Crystal  Space group  System  Method  Remark  Result  experiment
trigonal ruthenium arsenide Ru$_{3}$As$_{2}$  P$\bar{3}$m1  -  optB88-vdW  -  near-Fermi-level density of states (DOS, window half-width ≈ 0.2 eV) 0.692 states/eV per atom  -
YLaCu  Cmcm  -  HSE12  -  near-Fermi-level density of states (DOS, window half-width ≈ 0.2 eV) 0.937 states/eV per atom  -
V2WGe2Si4  C222  -  DFT (LDA)  -  near-Fermi-level density of states (DOS, window half-width ≈ 0.2 eV) 0.448 states/eV per atom  -
monoclinic HgSbP  Cm  -  HSE06+D3(BJ)  -  near-Fermi-level density of states (DOS, window half-width ≈ 0.2 eV) 0.046 states/eV per atom  -
orthorhombic Cu$_{5}$Ga intermetallic  Cmmm  (001) in-plane biaxial strain of +2%  HSEsol  -  near-Fermi-level density of states (DOS, window half-width ≈ 0.2 eV) 0.223 states/eV per atom; average in-plane normal stress (+ tensile, − compressive) 0.532 GPa  -
cubic VCu$_{3}$ intermetallic  Fm$\bar{3}$m  -  HSEsol  -  near-Fermi-level density of states (DOS, window half-width ≈ 0.2 eV) 0.341 states/eV per atom; avg. Fermi velocity v$_{F}$ 4.084 10⁵ m/s; Voigt–Reuss–Hill shear modulus 62.68 GPa; polycrystalline Young's modulus (Hill) 168.4 GPa; Poisson's ratio (Hill) 0.344  -
tetragonal yttrium ruthenium phosphide YRu$_{2}$P$_{2}$  I4/mmm  -  DFT-PBEsol  -  near-Fermi-level density of states (DOS, window half-width ≈ 0.2 eV) 0.370 states/eV per atom; unscreened plasma energy averaged over polarisation directions 4.307 eV; Drude plasma frequency for light polarized in the basal plane 3.731 eV; Drude plasma energy ħω_p along the c axis 5.273 eV; ⟨ρλ⟩ (orientational average) 15.67 10⁻¹⁶ Ω m²; basal-plane ρλ 19.12 10⁻¹⁶ Ω m²  -
full-Heusler MnCo$_{2}$Al  -  (001) in-plane biaxial strain of +1.6%  WC  -  near-Fermi-level density of states (DOS, window half-width ≈ 0.2 eV) 0.575 states/eV per atom; avg. Fermi velocity v$_{F}$ 1.587 10⁵ m/s; spin polarization ratio near the Fermi energy 78.63 %; largest local magnetic moment (spin contribution) 2.595 μ_B  -
cubic SrCaAuAg intermetallic  F$\bar{4}$3m  -  DFT-PBEsol  -  near-Fermi-level density of states (DOS, window half-width ≈ 0.2 eV) 0.702 states/eV per atom; avg. Fermi velocity v$_{F}$ 6.085 10⁵ m/s; Voigt–Reuss–Hill shear modulus 17.65 GPa; polycrystalline Young's modulus (Hill) 46.69 GPa; C11 64.99 GPa; C12 33.18 GPa  -
HfNbSn  I4mm  -  WC  -  near-Fermi-level density of states (DOS, window half-width ≈ 0.2 eV) 0.929 states/eV per atom; avg. Fermi velocity v$_{F}$ 2.508 10⁵ m/s  -
Mg2NiPd  Fm-3m  -  DFT-PBEsol  -  near-Fermi-level density of states (DOS, window half-width ≈ 0.2 eV) 0.520 states/eV per atom; avg. Fermi velocity v$_{F}$ 5.777 10⁵ m/s  -
tetragonal Ba$_{2}$SrCaCu intermetallic  P4/mmm  -  DFT-PBEsol  -  near-Fermi-level density of states (DOS, window half-width ≈ 0.2 eV) 0.926 states/eV per atom; Voigt–Reuss–Hill shear modulus 9.03 GPa; polycrystalline Young's modulus (Hill) 22.90 GPa; C11 29.34 GPa; C12 7.45 GPa; C13 11.41 GPa  -
hexagonal MgLuZn intermetallic  P$\bar{6}$2m  -  rev-vdW-DF2  -  near-Fermi-level density of states (DOS, window half-width ≈ 0.2 eV) 0.656 states/eV per atom  -
WNi3Mg2  P4/mmm  -  MS0  -  near-Fermi-level density of states (DOS, window half-width ≈ 0.2 eV) 0.561 states/eV per atom  -
TiPtAu  I4mm  -  PBEsol+SOC  -  near-Fermi-level density of states (DOS, window half-width ≈ 0.2 eV) 0.474 states/eV per atom  -
tetragonal La$_{4}$Pd$_{2}$Zn$_{2}$BC  I4/mmm  +1.2% [100] uniaxial strain  optB88-vdW  -  near-Fermi-level density of states (DOS, window half-width ≈ 0.2 eV) 0.684 states/eV per atom  -
orthorhombic hafnium molybdenum titanium nitride HfMoTi$_{2}$N$_{4}$  Pmmm  -  BLYP  -  near-Fermi-level density of states (DOS, window half-width ≈ 0.2 eV) 0.474 states/eV per atom  -
monoclinic ordered Ge$_{0.75}$Sn$_{0.25}$  C2/m  -  DFT-r2SCAN  -  near-Fermi-level density of states (DOS, window half-width ≈ 0.2 eV) 0.016 states/eV per atom  -
cubic VPt$_{3}$ intermetallic  Pm$\bar{3}$m  +3% [001] uniaxial strain  DFT (LDA)  -  near-Fermi-level density of states (DOS, window half-width ≈ 0.2 eV) 1.089 states/eV per atom; avg. Fermi velocity v$_{F}$ 2.469 10⁵ m/s; spin polarization ratio near the Fermi energy 73.46 %; largest local magnetic moment (spin contribution) 1.279 μ_B; strain energy E$_{s}$ 10.35 meV per atom; uniaxial stress (+ tensile, − compressive) 7.917 GPa  unstrained VPt3 (phase not stated): ordered moment = 1 μB (for V, 1.7 K, atomically ordered)
trigonal tantalum niobium carbide TaNbC  P31m  -  r²SCAN+SOC  -  near-Fermi-level density of states (DOS, window half-width ≈ 0.2 eV) 0.347 states/eV per atom  -
orthorhombic titanium tantalum germanide TiTaGe$_{2}$  Pmmm  -  r²SCAN+SOC  -  near-Fermi-level density of states (DOS, window half-width ≈ 0.2 eV) 0.498 states/eV per atom; avg. Fermi velocity v$_{F}$ 5.385 10⁵ m/s  -
orthorhombic yttrium tantalum nitride Y$_{3}$TaN$_{4}$  Cmmm  same cell size and shape as Sc$_{3}$TaN$_{4}$  OFR2  -  near-Fermi-level density of states (DOS, window half-width ≈ 0.2 eV) 0.188 states/eV per atom  -
tetragonal Au$_{2}$AgIn intermetallic  I$\bar{4}$m2  -  r²SCAN+rVV10  -  near-Fermi-level density of states (DOS, window half-width ≈ 0.2 eV) 0.278 states/eV per atom; avg. Fermi velocity v$_{F}$ 11.59 10⁵ m/s  -
orthorhombic strontium copper oxide SrCuO$_{2}$  Cmcm  (010) in-plane biaxial strain of -3%  DFT-HSE06  doubtful: a missing or small moment may come from starting with too little spin, or none  near-Fermi-level density of states (DOS, window half-width ≈ 0.2 eV) 0.131 states/eV per atom  -
tetragonal YSc$_{4}$ intermetallic  I4/mmm  -  PBEsol+SOC  -  near-Fermi-level density of states (DOS, window half-width ≈ 0.2 eV) 1.796 states/eV per atom  -
orthorhombic Ta$_{3}$Pd intermetallic  Cmmm  -  LAK  -  near-Fermi-level density of states (DOS, window half-width ≈ 0.2 eV) 0.902 states/eV per atom; avg. Fermi velocity v$_{F}$ 4.083 10⁵ m/s  -
tetragonal calcium vanadium nickel arsenide CaVNiAs$_{2}$  I$\bar{4}$m2  -  DFT-HSE06  -  near-Fermi-level density of states (DOS, window half-width ≈ 0.2 eV) 0.177 states/eV per atom; spin polarization ratio near the Fermi energy 14.70 %; largest local magnetic moment (spin contribution) 1.845 μ_B  -
cubic IrPdCuGa intermetallic  F$\bar{4}$3m  -  DFT-PBEsol  -  near-Fermi-level density of states (DOS, window half-width ≈ 0.2 eV) 0.356 states/eV per atom; avg. Fermi velocity v$_{F}$ 5.598 10⁵ m/s  -
tetragonal barium iron rhodium phosphide BaFeRhP$_{2}$  I$\bar{4}$m2  -  rVV10  -  near-Fermi-level density of states (DOS, window half-width ≈ 0.2 eV) 0.472 states/eV per atom  -
cubic Mo$_{7}$Ir intermetallic  Pm$\bar{3}$  same cell size and shape as Ta$_{7}$Ir  OFR2  doubtful  near-Fermi-level density of states (DOS, window half-width ≈ 0.2 eV) 0.841 states/eV per atom  -
Ba2AgO3  Immm  -  DFT (LDA)  -  near-Fermi-level density of states (DOS, window half-width ≈ 0.2 eV) 0.105 states/eV per atom  -
trigonal nickel diselenide  P$\bar{3}$m1  +2.4% (0001) biaxial strain, out-of-plane dimension fixed  r²SCAN+rVV10  -  near-Fermi-level density of states (DOS, window half-width ≈ 0.2 eV) 0.456 states/eV per atom; avg. Fermi velocity v$_{F}$ 4.685 10⁵ m/s; strain energy E$_{s}$ 14.80 meV per atom; average in-plane normal stress (+ tensile, − compressive) 5.182 GPa  -